DFT results

monoclinic ordered Hf<sub>0.5</sub>Zr<sub>0.5</sub>O<sub>2</sub> in Pc, H interstitial, polar orthorhombic phase, Hf and Zr in alternate (001) planes, charge 0, spin 1/2, about C1 symmetry, nucleus: Zr with 7 O at 2.05 to 2.25 Å, 3.53 Å from the atom with the most spin / PBEsol on HSE06 geometries (remark: not checked against measurements; this charge is never the stable one) / quadrupolar coupling constant of ⁹¹Zr -21.6 MHz
m-ZrO<sub>2</sub>, missing O atom, charge -1, spin 1/2, on the O site with 4 Zr at a mean 2.21 Å, about C1 symmetry, nucleus: Zr with 6 O at 2.03 to 2.32 Å, 3.31 Å from the atom with the most spin / PBEsol on HSE06 geometries (remark: not checked against measurements; the sign means little, as η is near 1) / quadrupolar coupling constant of ⁹¹Zr -22.8 MHz